Computed values

Crystal	Symmetry	System	Method	Result
HfTi2Nb2N5	R-3m	-2.4% uniaxial strain along [11-20]	PBEsol	volume per atom 10.1 A^3/atom
ordered Ta0.125Nb0.875N	No. 42	-1% uniaxial strain along [001]	PBEsol	cell length a 5.887 Å; unit-cell parameter b 11.45 Å; cell parameter along the c axis 10.06 Å; crystal density 9.247 g/cm^3; average nearest-neighbor distance 2.205 Å; shortest Nb–X distance (X in the first shell) 2.203 Å
Ce3Ga	Pm-3m	at 0.5 GPa	LDA	min. optical phonon freq. at Γ (imag. as negative) 39.51 cm⁻¹
GeSi2O6	C222	+1% uniaxial strain along [001]	PBEsol	effective mass of electrons 0.54 mₑ
C40 TaSi2	No. 181	-	r²SCAN	average DOS within approximately ±0.2 eV of the Fermi level 0.327 states/eV per atom
In2AlP3	No. 156	-	r²SCAN	compression modulus 74 GPa
Ba2TiSnO6	No. 38	+0.8% uniaxial strain along [001]	PBEsol	effective mass of electrons 0.43 mₑ
LaCdGa	No. 187	-	SevenNet-0 (machine-learned potential)	ΔHf -0.50 eV/atom